| Compound | Space group | System | Method | Remark | Result |
|---|---|---|---|---|---|
| c-boron phosphide | - | Pd interstitial | DFT-HSE06 | a lower state may be missing; a further charge may be stable; this method missed its lab check | most positive stable charge 1 e; lowest charge state that is stable 0.00 e |
| ordered Mg₀.₂₅Zn₀.₇₅Se | P-43m, No. 215 | Ag interstitial, ordered phase of the alloy | DD-RSH-CAM | a lower state may be missing; this method missed its lab check | most positive stable charge 1 e; lowest charge state that is stable 0.00 e |
| ordered Mg₀.₅Zn₀.₅Se | P-4m2, No. 115 | substitutional Ta impurity at the Zn site, ordered phase of the alloy | r2SCAN+rVV10 with HSE06 band edges | - | most positive stable charge 3 e |
| ordered Ga₀.₇₅Al₀.₂₅P | P-43m, No. 215 | substitutional Bi impurity at the Al site, ordered phase of the alloy | DFT-HSE06 | - | most positive stable charge 2 e; lowest charge state that is stable 0.00 e |
| ordered Ga₀.₈₇₅Al₀.₁₂₅As | F-43m, No. 216 | substitutional Li impurity at the Al site, ordered phase of the alloy | DD-RSH-CAM | a further charge may be stable | most positive stable charge 0.00 e; lowest charge state that is stable -2 e |
| ordered AlSb₀.₅As₀.₅ | P-4m2, No. 115 | substitutional W impurity at the Al site, ordered phase of the alloy | DFT-HSE06 | - | most positive stable charge 1 e; lowest charge state that is stable 0.00 e |
| ordered Ga₀.₂₅Al₀.₇₅P | P-43m, No. 215 | substitutional Ge impurity at the Ga site, ordered phase of the alloy | r2SCAN with HSE06 band edges | a further charge may be stable; this method missed its lab check | most positive stable charge 1 e; lowest charge state that is stable 0.00 e |
| ordered Hf₀.₅Zr₀.₅O₂ | Cmmm, No. 65 | substitutional Li impurity at the Zr site | DFT-HSE06 | - | most positive stable charge 3 e; lowest charge state that is stable -3 e |
| ordered Mg₀.₁₂₅Zn₀.₈₇₅Se | F-43m, No. 216 | substitutional Sc impurity at the Zn site, ordered compound, not a random alloy, Wyckoff site 4b, 4 × Se at d_avg = 2.47 Å | DD-RSH-CAM | a further charge may be stable; this method missed its lab check | most positive stable charge 1 e; lowest charge state that is stable 0.00 e |
| Al₇BN₈ | Cm, No. 8 | substitutional Pb impurity at the Al site, ordered compound, not a random alloy, Wyckoff site 4b, 4 × N at d_avg = 1.90 Å | DFT-HSE06 | a further charge may be stable; this method missed its lab check | most positive stable charge 1 e |
| ordered Sc₀.₁₂₅Al₀.₈₇₅N | Cm, No. 8 | substitutional Gd impurity at the Sc site, ordered phase of the alloy | DD-RSH-CAM | a further charge may be stable | most positive stable charge 1 e; lowest charge state that is stable 0.00 e |
| zinc-blende CdTe | F-43m | interstitial Cl | DD-RSH-CAM | a lower state may be missing; this method missed its lab check | most positive stable charge 1 e; lowest charge state that is stable -1 e |
| ordered ZnSe₀.₂₅S₀.₇₅ | P-43m, No. 215 | substitutional As impurity at the Zn site, ordered phase of the alloy | DD-RSH-CAM | - | most positive stable charge 3 e |
| ordered GeSe₀.₂₅S₀.₇₅ | P-1, No. 2 | F interstitial, ordered phase of the alloy | r2SCAN+rVV10 with HSE06 band edges | a lower state may be missing | most positive stable charge 1 e; lowest charge state that is stable -1 e |
| ordered Ga₀.₅Al₀.₅Sb | P-4m2, No. 115 | substitutional Sr impurity at the Al site, ordered phase of the alloy | DFT-HSE06 | a further charge may be stable; not checked against measurements | most positive stable charge 0.00 e; lowest charge state that is stable -1 e |
| α-As2Te3 | C2/m | interstitial Ag | r2SCAN+rVV10 with HSE06 band edges | a lower state may be missing; a further charge may be stable; this method missed its lab check | most positive stable charge 1 e; lowest charge state that is stable 0.00 e |
| paraguanajuatite (bismuth selenide) | - | Pd interstitial | DFT-HSE06 | a lower state may be missing; a further charge may be stable; a charge may not be stable; this method missed its lab check | most positive stable charge 3 e |
| gallium phosphide | - | substitutional Br impurity at the P site | DD-RSH-CAM | - | most positive stable charge 2 e; lowest charge state that is stable 0.00 e |
| hafnium silicate | I4₁/amd, No. 141 | substitutional Ni impurity at the Hf site | DFT-HSE06 | a charge may not be stable; this method missed its lab check | most positive stable charge 2 e |
| InAl3As4 | P-43m | Ir on In's site, an ordered alloy | DD-RSH-CAM | a charge may not be stable | most positive stable charge 2 e; lowest charge state that is stable -2 e |
| arsenic triselenide | C2/m, No. 12 | substitutional Be impurity at the As site, 4i site, CN = 6 (Se), mean d = 2.68 Å | r2SCAN+rVV10 with HSE06 band edges | a charge may not be stable; a further charge may be stable; this method missed its lab check | most positive stable charge 1 e; lowest charge state that is stable -1 e |
| wurtzite beryllium oxide | P6₃mc, No. 186 | Ar interstitial | DFT-HSE06 | the carriers may be the host's own; a lower state may be missing; the guest may have taken a host atom's site; this method missed its lab check | most positive stable charge 2 e |
| stibnite antimony trisulfide | Pnma, No. 62 | Pt interstitial | DD-RSH-CAM | a further charge may be stable; a lower state may be missing; this method missed its lab check | most positive stable charge 4 e; lowest charge state that is stable -2 e |
| ordered Ga₀.₁₂₅Al₀.₈₇₅N | Cm, No. 8 | substitutional Se impurity at the N site, ordered alloy, 4b site with 3 Al and 1 Ga nearest neighbors at an average distance of 1.90 Å | DFT-HSE06 | a lower state may be missing; a further charge may be stable; this method missed its lab check | most positive stable charge 1 e |
| YAG (YAG) | Ia-3d, No. 230 | substitutional Sr impurity at the Y site | r2SCAN with HSE06 band edges | a further charge may be stable; this method missed its lab check | most positive stable charge 0.00 e; lowest charge state that is stable -1 e |
| tetragonal barium titanate | - | substitutional vanadium impurity at the Ti site | DFT-HSE06 | the perfect host is probably unstable at 0 K; a further charge may be stable; this method missed its lab check | most positive stable charge 1 e; lowest charge state that is stable -2 e |
| ZrO2 | Pca21 | Li on Zr's site | r2SCAN with HSE06 band edges | - | most positive stable charge 2 e |
| BiSbTe₃ | P2/m, No. 10 | substitutional F impurity at the Te site, ordered alloy, 1e Wyckoff site, mixed Sb2Bi4 coordination shell, average bond length 3.23 Å | DFT-HSE06 | this method missed its lab check | most positive stable charge 1 e; lowest charge state that is stable -1 e |
| YAl3N4 | Cm | Pb on Al's site, an ordered alloy, on the 2a site with 4 N neighbours at a mean 1.96 Å | DFT-HSE06 | a further charge may be stable; this method missed its lab check | most positive stable charge 1 e |
| zinc selenide | - | Pt interstitial | r2SCAN with HSE06 band edges | a lower state may be missing; a further charge may be stable; a charge may not be stable | most positive stable charge 2 e |
| ordered inverse spinel zinc orthostannate | P4₁22, No. 91 | substitutional Y impurity at the Sn site | DD-RSH-CAM | a further charge may be stable; this method missed its lab check | most positive stable charge 1 e; lowest charge state that is stable -1 e |
| zeta-niobium pentoxide | - | substitutional B impurity at the Nb site | DFT-HSE06 | a further charge may be stable | most positive stable charge 3 e; lowest charge state that is stable -2 e |